Computed values

At the r2SCAN level, YTaC$_{2}$ (R-3m) shows a ρ$_{calc}$ of 9.27 g/cm^3, a decomposition energy (negative if stable) of -13 meV atom⁻¹, an E$_{coh}$ of 7.46 eV/atom and a DOS at E$_{F}$ of 0.14 per eV per atom. At the PBEsol level, Fe5CoGa2 (Pbam) shows a ρ$_{calc}$ of 8.55 g/cm^3, a decomposition energy (negative if stable) of 31 meV atom⁻¹ and a DOS at E$_{F}$ of 0.62 per eV per atom. According to r2SCAN, NbAuAl$_{2}$ (P4/mmm) has a ρ$_{calc}$ of 8.87 g/cm^3, an E$_{coh}$ of 4.71 eV/atom and a DOS at E$_{F}$ of 0.30 per eV per atom. At the r2SCAN+rVV10 level, K$_{2}$LiInAs$_{2}$ (Cmce) shows a ρ$_{calc}$ of 3.68 g/cm^3, a decomposition energy (negative if stable) of -80 meV atom⁻¹ and an E$_{coh}$ of 2.76 eV/atom. According to r2SCAN, hexagonal YMnO$_{3}$ (P6$_{3}$cm) has a ρ$_{calc}$ of 5.16 g/cm^3, a decomposition energy (negative if stable) of -28 meV atom⁻¹ and an E$_{coh}$ of 6.21 eV/atom. In the lab, it shows a density of 5.14 g/cm³ (hexagonal, single crystal). At the r2SCAN level, pseudobrookite Ga$_{2}$TiO$_{5}$ shows a ρ$_{calc}$ of 5.00 g/cm^3, a decomposition energy (negative if stable) of 43 meV atom⁻¹ and an E$_{coh}$ of 5.58 eV/atom. According to r2SCAN, NbRhSn (F-43m) has a ρ$_{calc}$ of 8.91 g/cm^3, a decomposition energy (negative if stable) of -171 meV atom⁻¹ and an E$_{coh}$ of 5.62 eV/atom. Measurements on NbRhSn (F-43m) find a density of 9.06 g/cm³ (AgAsMg type, powder, X-ray density). According to r2SCAN, La3Mn2S6Br (P21) has a ρ$_{calc}$ of 4.53 g/cm^3, a decomposition energy (negative if stable) of 81 meV atom⁻¹ and an E$_{coh}$ of 5.06 eV/atom. At the r2SCAN level, Ag4(SO4)Te (P213) shows a ρ$_{calc}$ of 6.51 g/cm^3, a decomposition energy (negative if stable) of -13 meV atom⁻¹ and an E$_{coh}$ of 3.56 eV/atom. According to r2SCAN, LiTl (Cmcm) (spin-restricted) has a ρ$_{calc}$ of 8.18 g/cm^3, an E$_{coh}$ of 2.01 eV/atom and a DOS at E$_{F}$ of 0.291 per eV per atom. At the HSE06 level, HfMoN$_{2}$ (Pnma) shows a ρ$_{calc}$ of 11.73 g/cm^3 and a decomposition energy (negative if stable) of -1 meV atom⁻¹. According to r2SCAN, Zr$_{2}$ZnAs (P2$_{1}$/m) has a ρ$_{calc}$ of 7.22 g/cm^3, a decomposition energy (negative if stable) of 39 meV atom⁻¹, an E$_{coh}$ of 4.78 eV/atom and a DOS at E$_{F}$ of 0.44 per eV per atom. At the r2SCAN level, Sc$_{3}$Ti$_{5}$N$_{8}$ (R-3m) shows a ρ$_{calc}$ of 5.01 g/cm^3, a decomposition energy (negative if stable) of 8 meV atom⁻¹, an E$_{coh}$ of 6.64 eV/atom and a DOS at E$_{F}$ of 0.36 per eV per atom. According to r2SCAN+rVV10, ordered CdTe$_{0.8}$Se$_{0.2}$ (P3m1) has a ρ$_{calc}$ of 5.74 g/cm^3, a decomposition energy (negative if stable) of 14 meV atom⁻¹ and an E$_{coh}$ of 2.48 eV/atom. At the r2SCAN level, Y$_{2}$ZnS (Cmcm) shows a ρ$_{calc}$ of 5.11 g/cm^3, a decomposition energy (negative if stable) of -5 meV atom⁻¹, an E$_{coh}$ of 4.51 eV/atom and a DOS at E$_{F}$ of 0.58 per eV per atom. According to r2SCAN, ZrFe$_{3}$ (P6$_{3}$/mmc) has a ρ$_{calc}$ of 7.51 g/cm^3, a decomposition energy (negative if stable) of 24 meV atom⁻¹, an E$_{coh}$ of 5.05 eV/atom and a DOS at E$_{F}$ of 0.50 per eV per atom. According to r2SCAN+rVV10, CuZn2AlTe4 (I-42m) has a ρ$_{calc}$ of 5.51 g/cm^3, a decomposition energy (negative if stable) of 0 meV atom⁻¹ and an E$_{coh}$ of 3.12 eV/atom. According to r2SCAN, MnFe4Ga (P-3m1) has a ρ$_{calc}$ of 7.86 g/cm^3, a decomposition energy (negative if stable) of 42 meV atom⁻¹, an E$_{coh}$ of 4.18 eV/atom and a DOS at E$_{F}$ of 0.62 per eV per atom. According to r2SCAN, Ba$_{2}$MgB$_{6}$O$_{12}$ (R-3) has a ρ$_{calc}$ of 3.84 g/cm^3, a decomposition energy (negative if stable) of -1 meV atom⁻¹ and an E$_{coh}$ of 6.53 eV/atom. According to r2SCAN+U+rVV10, BaV$_{3}$O$_{8}$ (P2$_{1}$/m) has a ρ$_{calc}$ of 4.38 g/cm^3 and a decomposition energy (negative if stable) of -24 meV atom⁻¹. According to r2SCAN+rVV10, Cu3SiTe4 (I-42m) has a ρ$_{calc}$ of 5.99 g/cm^3, a decomposition energy (negative if stable) of -9 meV atom⁻¹, an E$_{coh}$ of 3.52 eV/atom and a DOS at E$_{F}$ of 0.48 per eV per atom. At the r2SCAN+rVV10 level, P$_{2}$TeS$_{2}$ (C2/m) shows a ρ$_{calc}$ of 3.64 g/cm^3, a decomposition energy (negative if stable) of 164 meV atom⁻¹ and an E$_{coh}$ of 3.13 eV/atom. At the r2SCAN+U level, β-MgMoO$_{4}$ shows a ρ$_{calc}$ of 3.81 g/cm^3 and a decomposition energy (negative if stable) of -45 meV atom⁻¹. At the PBEsol level, VAl (Cmmm) shows a ρ$_{calc}$ of 4.67 g/cm^3, a decomposition energy (negative if stable) of 11 meV atom⁻¹ and a DOS at E$_{F}$ of 0.59 per eV per atom.